Crystal, Space group, Case, Functional, Result
AlInPSb, R3m, (0001) in-plane biaxial strain of -1%, GGA-PBEsol, strain energy 2.176 meV atom⁻¹; avg. in-plane stress (+ = tension) -1.286 GPa
Ni4GeSi3, Pm, "+3% equibiaxial strain in (001), other strain components zero", PET-OMat-S (machine-learned potential), strain energy 23.38 meV atom⁻¹; avg. in-plane stress (+ = tension) 9.269 GPa
tungsten disulfide (WS2), -, "free-standing 2D crystal, uniaxial strain of +1.5% parallel to the shortest primitive vector", MACE-MPA-0 (machine-learned potential), "strain energy 2.790 meV atom⁻¹; σ2D (uniaxial, tensile positive) 1.995 N/m"
Al2O3, R-3, "-4.5% biaxial strain in the (0001) plane, other dimensions held", GGA-PBEsol, strain energy 71.14 meV atom⁻¹; avg. in-plane stress (+ = tension) -30.80 GPa
FeMnBa2O6, P4/mmm, "uniaxial [100] strain of -2.4%, laterally clamped", PET-OMat-S (machine-learned potential), strain energy 4.829 meV atom⁻¹; stress along the uniaxial loading direction (positive for tension) -5.135 GPa
NiPtFeMn, Pmmm, under uniaxial strain of -3% in the [100] direction, PET-OMat-S (machine-learned potential), strain energy 4.001 meV atom⁻¹; stress along the uniaxial loading direction (positive for tension) -3.326 GPa
Sn2ZrHfS8, P3m1, (0001) in-plane biaxial strain of +1.6%, PET-OMAD-S+D3(BJ) (machine-learned potential), strain energy 5.035 meV atom⁻¹; avg. in-plane stress (+ = tension) 2.389 GPa
Cr3TiO6, R3, under uniaxial strain of -1% in the [1-100] direction, MACE-MPA-0 (machine-learned potential), strain energy 0.561 meV atom⁻¹; stress along the uniaxial loading direction (positive for tension) -1.696 GPa
Cu2InGaSe4, I-4, +4.5% shear strain between [001] and [100], PET-OMat-S (machine-learned potential), strain energy 4.967 meV atom⁻¹; tangential stress 1.492 GPa
Zn2HgCdS4, P3m1, (0001) in-plane biaxial strain of -2%, r²SCAN, strain energy 6.566 meV atom⁻¹; avg. in-plane stress (+ = tension) -2.264 GPa
GeSi2O6, C222, "+3.6% equibiaxial strain in (100), other strain components zero", PET-OMat-S+D3(BJ) (machine-learned potential), strain energy 29.49 meV atom⁻¹; avg. in-plane stress (+ = tension) 8.456 GPa
otavite (CdCO3), R-3c, "+1.5% biaxial strain in the (10-10) plane, other dimensions held", GGA-PBE, strain energy 2.640 meV atom⁻¹; avg. in-plane stress (+ = tension) 2.669 GPa